Calculated properties

crystal & space group & system & theory & remark & result \\
\hline
a-InGaZnO4 at a low density of 5.53 g/cm³ & - & O atom (bonded to 2 In and 1 Ga; 3.90 Å from the defect) at interstitial H (charge -1; as a hydroxyl; nearest metals In at 2.5 Å, In at 2.7 Å, Zn at 2.7 Å, In at 2.7 Å and In at 2.9 Å) & DFT (r2SCAN) & not checked against measurements; a learned potential made the glass; metals trap two of the electrons, and in HSE06 such forms are almost never as stable as charge +1; includes a lasting rearrangement of the glass; without the cell's charged background, about 0.2 eV higher per unit of positive charge; with the core hole its sign may differ & initial-state contribution to the O 1s binding energy shift from the average over O atoms in the defect-free film -0.48 eV; O 1s BE shift (initial state only, same atom, defective minus pristine) -0.45 eV \\
the (-201) twin boundary in β-Ga2O3 & - & - & hybrid DFT (HSE06) & not checked against measurements & W_sep (work of separation) 1.64 J/m² \\
α-cristobalite SiO2(101) with 4.9 F atoms per nm² & - & ligand transfer F* + Ga(CH3)3 → CH3* + GaF(CH3)2, which hands CH3 to a top Si atom (originally bonded to 3 O and 1 F), 1.63 nm^2 surface supercell & ωB97M-V//r2SCAN+rVV10 & r2SCAN+rVV10 missed its lab check on barriers & energy barrier from the adsorbed state 1.06 eV; apparent activation barrier relative to the separated reactants 0.63 eV; reverse barrier from the adsorbed products 1.00 eV; max_(i<j) (E_j − E_i) along the reaction path, including desorption 1.06 eV \\
β-Si3N4 & P6_3/m, no. 176 & O_i–O_N, charge 0, spin 1/2, on the N site with 3 Si at a mean 1.73 Å, about Cs symmetry, nucleus: Si with 4 N at 1.73 to 1.77 Å, 2.49 Å from the atom with the most spin & r2SCAN on HSE06 geometries & - & spin-up minus spin-down electron count in the atom's Voronoi cell -0.004 electrons \\
O-site N dopant in amorphous InGaZnO (In/Ga/Zn = 10/1/1) & - & q = -1, nitride configuration, d(N–Zn) = 1.96 Å, d(N–In) = 2.10, 2.12, 2.23 Å & DFT (r2SCAN) & a learned potential made the glass & highest harmonic wavenumber of the defect with the host atoms frozen 610 cm-1; Bader charge on that N atom -1.49 e \\
gas-phase dissociative electron attachment e⁻ + Ni(CO)3(CNMe) → Ni(CO)3 + CNMe⁻ (as loosely held pieces) & - & CNMe: methyl isocyanide & r2SCAN-D4//ωB97X-D3(BJ) & not checked against measurements & 0 K thermochemical threshold energy 1.61 eV \\
Si(100)-(2×1) with two Cl per dimer, one on each dimer atom & - & tricarbonyl(2,3-dimethylbutadiene)ruthenium adsorbed, simulation cell cross-section 1.18 nm² & HSE06-D3(BJ)//r2SCAN+rVV10 & not checked against measurements & energy of molecular adsorption, with negative values meaning bound -0.56 eV \\
atomic Cl adsorbed on Ni-terminated δ-Ni2Si(100) (axes b < a < c) & - & - & r2SCAN+rVV10//rev-vdW-DF2 & the same calculation in rev-vdW-DF2 missed its lab check on binding energies & harmonic ΔG_ads at 200 °C, 10 Pa -2.68 eV; harmonic ΔG_ads at 300 °C, 10 Pa -2.48 eV; harmonic ΔG_ads at 400 °C, 10 Pa -2.27 eV \\
rutile-type TiO2 with 1 Dy and 1 Ta substituted on the Ti sublattice per 8-formula-unit cell & - & energetically most favorable arrangement found, stress-free monoclinic cell (Cm) & DD-PBE0 on r2SCAN+rVV10 geometries & not checked against measurements; 4f levels left out & theoretical band gap 3.4 eV \\
reaction CH3C(O)NC* + O* → CH2C(O)NC* + OH* on the Ru(10-15) surface & - & - & RPBE//rev-vdW-DF2 & not checked against measurements & energy of reaction with all species adsorbed separately 0.25 eV \\
isolated slab of 4 cation layers cleaved from bulk rutile GeO2 (P42/mnm) along the (110) plane & - & relaxed in-plane lattice parameters, as-cut surface areas, clean surfaces & r2SCAN+rVV10 & not checked against measurements; the k-mesh can miss a band edge & electron affinity measured from the bulk E_C to the mean of the two surface vacuum levels 6.13 eV \\
Pt⁻ production from gas-phase PtBr by electron attachment with Br atom loss & - & - & ωB97M-V//ωB97X-D3(BJ) & not checked against measurements; unsure, as CCSD(T) disagrees; includes a large, rough spin-orbit shift & 0 K thermochemical threshold energy 1.15 eV \\